First-principles data

Q: What does HSE06 on r2SCAN geometries give for a Zn atom (bonded to 5 O at 1.94 to 2.11 Å) in amorphous InZnO_x (In/Zn = 1/2) (undefected host, quenched structure no. 1) (remark: such values missed their lab check; a learned potential made the glass)?
A: The ⁶⁷Zn NMR quadrupolar coupling parameter C_Q is 11.0 MHz.

Q: What does HISS give for V_O near the a-HfO₂/a-In₂O₃ interface (6.5 Å from interface 1 in a-In₂O₃, coordinated by 4 In) (remark: one site in one model; a charge may be bound only by the small cell; a lower structure may be missing; the same calculation in HSE06 missed its lab check)?
A: The effective correlation energy U (negative for negative-U behavior), charge state +1 is -0.20 eV.

Q: What does r2SCAN + T-matrix and Boltzmann transport give for a Fe interstitial defect (Feᵢ) in c-boron arsenide (neutral defect with 2 unpaired electrons, concentration 1 × 10²⁰ cm⁻³) (remark: this method missed its lab check; leaves out scattering by the defect's spin or reorientation)?
A: The phonon thermal conductivity at 300 K including only the defect's force-constant perturbation and not its mass is 176 W m-1 K-1.

Q: What does r2SCAN on r2SCAN+rVV10 geometries give for reacted SiH(NMe2)3 (rearranged) on Ir(111) with one fcc-bound O atom per four top-layer Ir atoms (2×2 periodicity) (coverage 0.98 × 10¹⁴ cm⁻²) (remark: other products may be lower)?
A: The work function after adsorption is 3.26 eV.

Q: What does ωB97M-V//r2SCAN+rVV10 give for the reaction O-H* + (O)2Si(OEt)2* → (O)3Si(OEt)* + EtOH (later ligand exchange; following O-H* + Si(OEt)4 → O-Si(OEt)3* + EtOH and then O-H* + O-Si(OEt)3* → (O)2Si(OEt)2* + EtOH; the grafted Si is bonded to two O of the surface) on OH-terminated amorphous SiO₂ (4.1 OH/nm²) (1.45 nm² supercell) (remark: not checked against measurements; one patch of a glass that a learned potential made)?
A: The energy of reaction to the separated products, best of the sites examined is 1.54 eV.

Q: What does HISS give for an interstitial O2 molecule in amorphous In-Ga-Zn oxide (In:Ga:Zn = 2:1:3) (at a site beside a void where it rests at charge 0 as a triplet O2 molecule, with O bonded to no metal, and O bonded to Zn at 2.19 Å, Fermi level at the conduction band minimum, against O2 gas) (remark: a learned potential made the glass; not checked against measurements, and a related check on crystals missed; without dispersion; one site in one model)?
A: The defect formation energy, q = 0 is 1.33 eV, the defect formation energy, q = -1 is -0.07 eV and the defect formation energy, q = -2 is -1.01 eV.

Task: estimate the harmonic transition-state theory on rev-vdW-DF2 result for the elementary step *SiI₃OC(CH₃)(CHC(CH₃)(O)) → *acac + *SiI₃ over CoSi₂(111) (Si-terminated) (acac: acetylacetonate) (remark: this method missed its lab check on barriers; only an estimate, as no saddle converged).
Answer: lg(k_rev/s⁻¹) at 300 °C, site-normalised, unit coverages 0.3 and log10 of the reaction probability per gas-surface collision at 300 °C -0.1

Task: estimate the RPA@PBEsol//r2SCAN+rVV10 result for atomic O adsorbed on a free sheet of graphene (coverage of 0.77 × 10¹⁴ cm⁻²) (remark: not checked against measurements; the RPA's k-mesh may be too coarse).
Answer: binding energy to the surface (negative if bound) -1.27 eV

Task: estimate the B2GP-PLYP-D3(BJ)//ωB97X-D3(BJ) result for bond scission in a free IrCl(CO) molecule to form IrCl and CO (remark: not checked against measurements).
Answer: D_0 2.73 eV

Task: estimate the r2SCAN with HSE06 band edges result for a Re-on-Zr substitution (ReZr) in ferroelectric orthorhombic zirconium dioxide (remark: spin-orbit coupling matters here, and is left out; less sure for a partly filled d or f shell; a charge may not be stable; the host's gap may be too narrow).
Answer: (-1/-2) level relative to the valence band maximum 4.57 eV, (-1/-2) level's depth below the conduction band minimum 0.92 eV, (-2/-3) level relative to the valence band maximum 4.58 eV and (-2/-3) level's depth below the conduction band minimum 0.92 eV

Q: What does r²SCAN give for an O atom (neighbours Zn at 1.98 Å (which has 4 O), In at 2.05 Å (4 O), In at 2.11 Å (5 O); 2.74 Å from the defect) at an O vacancy (charge +1; the missing O was bonded to 1 In and 2 Ga; nearest metals Ga at 1.7 Å, In at 1.8 Å, Ga at 2.5 Å, Zn at 3.4 Å and In at 3.4 Å) in a-InGaZnO₄ (low density, 5.53 g/cc) (remark: a learned potential made the glass; this form is never the stable one in HSE06)?
A: The s-like net spin within the atom's PAW radius is 0.005 electrons and the α minus β p-electron population in the atom's PAW sphere is 0.089 electrons.

Q: What does ωB97M-V/SMD//B3LYP-D4 give for the intermediate in the aqueous cleavage of the Si-O bond of Si(NH2)2(OH)-OSiH3 (a cluster model of silicon oxynitride) by F⁻ (3 further explicit waters, etchant at 1 mol/L, associative path; at this point: adduct)?
A: The Si–O(leaving group) Wiberg bond index is 0.50, the intrinsic atomic orbital partial charge on the central silicon atom is 1.83 e, the leaving-oxygen IAO charge is -1.03 e and the Si–F Wiberg index for the newly created bond is 0.45.

Q: What does r2SCAN on PBEsol geometries give for randomly located silicon vacancy defects (V_Si) in zirconium disilicide [Cmcm] (Si-site fraction 4%, overall site fraction 2.9/100)?
A: The electronic density of states at the Fermi energy, N(EF) is 0.21 states/(eV atom).

Q: What does r2SCAN+rVV10 on rev-vdW-DF2 geometries give for an ordered monolayer of the amine C10H6F17N (R-NH2 → RNH2*, R = 1H,1H,2H,2H-perfluorodecyl) on clean (001) surface of monoclinic HfO₂ (molecular coverage 3.79 nm⁻², 1 per periodic cell) (remark: this kind of calculation missed its lab check; such changes were mostly too negative)?
A: The change in work function after coating, taken as the vacuum-level step with band bending neglected is -1.55 eV.

Task: estimate the rev-vdW-DF2 result for CH₃C* dissociation to CH₂C* + H* over Si-terminated TiSi(210) (lattice constants b < c < a).
Answer: C-H separation at the saddle point for the dissociating bond 1.81 Å, abs(ν_imag) at the TS, rigid slab 802 cm-1, net Bader charge of the adsorbate at the transition state -1.59 e and zero-point energy correction to the forward activation energy -0.14 eV

Task: estimate the r²SCAN result for V_N defect in the interface region of Al₂O₃ on Al₀.₂₅Ga₀.₇₅N(0001) (Ga-face (0001) Al₀.₂₅Ga₀.₇₅N/Al₂O₃ interface 1, 1.5 Å on the Al₀.₂₅Ga₀.₇₅N side, bonded to 1 Al + 3 Ga) (remark: one site in one model; one charge is only metastable; the same calculation in HSE06 missed its lab check).
Answer: -1/-2 trap level above the Al₀.₂₅Ga₀.₇₅N valence band edge 3.61 eV and -2/-3 trap level above the Al₀.₂₅Ga₀.₇₅N valence band edge 3.71 eV